Computed values

Task: estimate the r2SCAN+U result for double perovskite Nd2NiRuO6 (remark: 4f moments left out).
Answer: largest atomic moment 1.66 μB, magnetisation 0.00 T and lead of parallel spins over the best other order -17 meV per magnetic atom

Task: estimate the HSE06 hybrid DFT result for GdZnPO [R-3m].
Answer: largest atomic moment 6.87 μB, magnetisation 0.00 T and lead of parallel spins over the best other order -3 meV per magnetic atom

Task: estimate the r2SCAN+rVV10 result for Li6LaGe2 [P-3m1] (remark: the magnetic order is undecided).
Answer: largest atomic moment 0.03 μB, magnetisation 0.03 T, size of the spin polarisation at Fermi level 40 % and lead of parallel spins over the best other order 1 meV per magnetic atom

Task: estimate the r2SCAN meta-GGA result for Y2Os3Al [R-3m].
Answer: largest atomic moment 0.51 μB, magnetisation 0.14 T, size of the spin polarisation at Fermi level 37 % and lead of parallel spins over the best other order 3 meV per magnetic atom

Q: What does r2SCAN meta-GGA give for LaGd2Au2 [Pbam]?
A: The largest atomic moment is 7.21 μB, the magnetisation is 0.00 T, the size of the spin polarisation at Fermi level is 0.0 % and the lead of parallel spins over the best other order is -22 meV per magnetic atom.

Q: What does r2SCAN+U give for Li5Fe2O7 [C2/c]?
A: The largest atomic moment is 3.28 μB and the lead of parallel spins over the best other order is -27.5 meV per magnetic atom.

Task: estimate the GGA-PBE result for YFe2Si2 [I4/mmm].
Answer: largest atomic moment 0.43 μB, magnetisation 0.00 T, size of the spin polarisation at Fermi level 0.0 % and lead of parallel spins over the best other order 0.0 meV per magnetic atom

Task: estimate the r2SCAN+U result for NaBeFeO3 [Cc].
Answer: largest atomic moment 3.72 μB, magnetisation 0.00 T and lead of parallel spins over the best other order -89 meV per magnetic atom

Q: What does r2SCAN meta-GGA give for Gd2LuAu2 [P4/mbm] (remark: the magnetic order is undecided)?
A: The largest atomic moment is 7.25 μB, the magnetisation is 1.48 T, the size of the spin polarisation at Fermi level is 23 % and the lead of parallel spins over the best other order is 1 meV per magnetic atom.

Task: estimate the r2SCAN meta-GGA result for LiPdIrF6 [P-31c].
Answer: largest atomic moment 1.35 μB, magnetisation 0.00 T and lead of parallel spins over the best other order -19 meV per magnetic atom

Task: estimate the r2SCAN meta-GGA result for Sc2ZrGe2 [P4/mbm].
Answer: largest atomic moment 0.23 μB, magnetisation 0.00 T, size of the spin polarisation at Fermi level 0.0 % and lead of parallel spins over the best other order -5 meV per magnetic atom

Q: What does GGA-PBE give for Gd2ScCu [I4/mmm]?
A: The largest atomic moment is 7.24 μB, the magnetisation is 0.00 T, the size of the spin polarisation at Fermi level is 0.0 % and the lead of parallel spins over the best other order is -24 meV per magnetic atom.

Q: What does GGA-PBE give for FeHf(BO3)2 [P-1]?
A: The largest atomic moment is 3.40 μB, the magnetisation is 0.00 T and the lead of parallel spins over the best other order is -2 meV per magnetic atom.

Q: What does r2SCAN meta-GGA give for K2TaBr6 [I4/mmm]?
A: The largest atomic moment is 0.60 μB, the magnetisation is 0.00 T and the lead of parallel spins over the best other order is -6 meV per magnetic atom.

Task: estimate the r2SCAN meta-GGA result for CoHfGeTe2 [P4/nmm] (remark: the magnetic order is undecided).
Answer: largest atomic moment 1.90 μB, magnetisation 0.19 T, size of the spin polarisation at Fermi level 23 % and lead of parallel spins over the best other order 0.0 meV per magnetic atom

Task: estimate the r2SCAN+rVV10 result for Mn7Sb8 [P-3m1].
Answer: largest atomic moment 3.76 μB, magnetisation 0.86 T, size of the spin polarisation at Fermi level 21 % and lead of parallel spins over the best other order 49 meV per magnetic atom